Calculated properties

SnVPt2Se8 (space group P2/m) by r2SCAN+rVV10 → bulk modulus K 43 GPa
V2MoO8 (space group C2) by MACE-MPA-0 (machine-learned potential) → bulk modulus K 56 GPa
tetragonal CPb$_2$Sc$_4$ (space group I4/mmm) by PET-OMat-S (machine-learned potential) → bulk modulus K 74 GPa
trigonal As$_6$B$_3$Ga$_2$In (space group P3m1) by DFT (PBEsol) → bulk modulus K 87 GPa
Cu2GeSeTe2 (space group Cmc21) by SevenNet-0 (machine-learned potential) → bulk modulus K 47 GPa
orthorhombic Hf$_2$Mn$_2$N (space group Cmmm) by r2SCAN meta-GGA → bulk modulus K 121 GPa
rhombohedral AuCd$_2$Zn$_3$ (space group R-3m) by PET-OMat-S (machine-learned potential) → bulk modulus K 73 GPa
LiZn₂AlSe₄ (space group I-4, no. 82) by r2SCAN meta-GGA → bulk modulus K 54 GPa
BaLa5O8 (space group I-4) by SevenNet-0 (machine-learned potential) (remark: doubtful: the cell is unstable against strain in DFT) → bulk modulus K 98 GPa
Cs3RbSe2 (space group Fmmm) by SevenNet-0+D3(BJ) (machine-learned potential) → bulk modulus K 14 GPa
tetragonal Hf$_5$Ru$_3$ (space group P4/mmm), on the lattice of Ti5Ru3 by HSE06 hybrid DFT → bulk modulus K 348 GPa
CdZnS2 (space group P4/mmm) by PET-OMAD-S (machine-learned potential) → bulk modulus K 84 GPa
tetragonal CoMnSi$_2$Ti (space group I-4m2) by DFT-LDA → bulk modulus K 195 GPa
Ga3N2As (space group I-4m2) by DFT (PBEsol) → bulk modulus K 127 GPa
tetragonal Ba$_3$LaZn$_4$ (space group P4/mmm) by PET-OMat-S (machine-learned potential) → bulk modulus K 25 GPa
monoclinic INaO$_2$ (space group C2/c) by DFT (PBEsol) → bulk modulus K 32 GPa
orthorhombic Hf$_2$Sn$_3$Ti$_3$Zr (space group Amm2) by PET-MAD-S 1.6 (machine-learned potential) → bulk modulus K 108 GPa
tetragonal Co$_{11}$Hf$_9$ (space group I4/m) by MACE-MPA-0 (machine-learned potential) → bulk modulus K 153 GPa
AgGe2P3 (space group Imm2) by HSE06 hybrid DFT → bulk modulus K 80 GPa
tetragonal MoNi$_4$ (space group I4/m) by HSE06 hybrid DFT → bulk modulus K 245 GPa
Mn6PtAl (space group Pm-3) by r2SCAN meta-GGA → bulk modulus K 100 GPa
Co6ZrSi4 (space group P-6m2) by PET-OMat-S (machine-learned potential) → bulk modulus K 204 GPa
orthorhombic Ba$_2$CdSb$_2$ (space group Cmc2$_1$) by SevenNet-l3i5 (machine-learned potential) → bulk modulus K 22 GPa
rhombohedral Bi$_2$Se$_2$Te (space group R3m) by DFT-LDA → bulk modulus K 45 GPa